First-principles data

1. SmS [Fm-3m, No. 225], [110] axis strained uniaxially by +1%: PET-OMat-S (machine-learned potential) energy relative to the unstrained cell 0.154 meV/atom, uniaxial stress, positive in tension 0.251 GPa
2. TaPtS2Se2 [C2/m]: PBE+D3(BJ) density of states within about 0.2 eV of the Fermi level 0.586 states/eV per atom
3. Si3NbC4 [Cmmm, No. 65]: r2SCAN+rVV10 (remark: doubtful: it includes the strain energy of another functional's geometry) formation energy 0.38 eV/atom
4. Au4NF [P-43m, No. 215]: DFT-PBEsol (remark: doubtful) formation energy 0.46 eV/atom
5. ordered Sn0.5Ge0.5 [Fm-3m, No. 225]: DFT (LDA) density of states within about 0.2 eV of the Fermi level 0.517 states/eV per atom, mean Fermi velocity 13.57 10⁵ m/s, shear modulus (Hill average) 22.21 GPa, Young's modulus (Hill average) 60.32 GPa, elastic constant C11 156.2 GPa, elastic constant C12 27.93 GPa
6. HfTiMo2Si4 [Pmm2]: PW91 density of states within about 0.2 eV of the Fermi level 0.549 states/eV per atom
7. Si4GeCSn2 [Cm, No. 8], biaxially strained by +1.5% in the (001) plane: DFT (LDA) density of states within about 0.2 eV of the Fermi level 0.091 states/eV per atom, energy relative to the unstrained cell 4.532 meV/atom, mean in-plane stress, positive in tension 2.399 GPa
8. W2TeO9 [Cmmm, No. 65]: PET-OMAD-S (machine-learned potential) (remark: without LO-TO splitting) highest zone-center phonon frequency 952 cm-1
9. ordered ZrS0.5Se1.5, 2D sheet: DFT-r2SCAN mean distance to the nearest neighbour 2.635 Å, height between the outermost atoms 3.359 Å, lattice constant a 3.677 Å, lattice constant b 6.365 Å, mean distance from the Zr site to its 6 nearest neighbours 2.687 Å
10. CaSn2O3 [P4/nmm, No. 129], lattice fixed to that of PbSn2O3: DFT (LDA) theoretical band gap 0.00 eV
11. Ag3Zn3CdSn [Pmm2, No. 25], biaxially strained by +0.8% in the (100) plane: MACE-MPA-0 (machine-learned potential) volume 19.3 Å³/atom
12. ScInGe [F-43m, No. 216]: PET-MAD-S 1.6 (machine-learned potential) lowest optical phonon at the zone centre (negative if imaginary) 23.70 cm⁻¹
13. Li2Sr2PAs [Pmm2, No. 25]: DFT-PBE (remark: without LO-TO splitting) highest zone-center phonon frequency 410 cm-1
14. ordered Ge0.25Si0.75O2 [C2, No. 5], biaxially strained by -2.4% in the (100) plane: MACE-MPA-0 (machine-learned potential) volume 15.0 Å³/atom
15. ordered Ga0.5Al0.5Sb [R3m, No. 160]: HSE06@PBE theoretical smallest direct gap 0.887 eV
16. W2Se3Te [P-6m2], P3m1 order with 9% unlike pairs: vdW-DF-C09 (remark: doubtful: it includes the strain energy of another functional's geometry) formation energy -0.35 eV/atom